[DFT-PBEsol] NaBa3SbO6 (R-3c), neutral Ba vacancy defect (v_Ba), 44-atom cell, μi = μi(pure element): E_f = 8.37 eV
[DFT-r2SCAN] Pb5SSe2Te2 (C2/m), neutral Te vacancy defect (v_Te), 30 atoms/cell: mean outward relaxation of the nearest neighbours around the defect = -0.152 Å, largest displacement of a host atom = 0.385 Å
[DFT-PBEsol] Si3CSn2 (Cm): bulk elastic modulus = 88 GPa
[DFT-HSE06] Co3Ni5 (P2/m): calculated Eg = 0.00 eV